Computed values

Within r²SCAN, the thallium magnesium ruthenium fluoride TlMgRuF₆ [Cm, no. 8] is found to have a Curie-Weiss temperature θCW of 9.9 K.

the cesium thallium molybdenum chloride Cs₂TlMoCl₆ [Fm3̄m, no. 225] was studied in r2SCAN+U+rVV10, where its maximum sphere-projected spin moment equals 2.15 μ_B.

Within r²SCAN, CrCoAl₁₂ intermetallic [Amm2, no. 38] is found to have a total magnetic moment per atom of 0.00 μ_B/atom.

the bismuth magnesium oxide Bi₂MgO₅ [Pbca, no. 61] was studied in HSE, where its theoretical Eg (direct) equals 1.68 eV, its theoretical band gap with SOC equals 1.67 eV and its theoretical lowest direct bandgap including spin-orbit interaction equals 1.69 eV.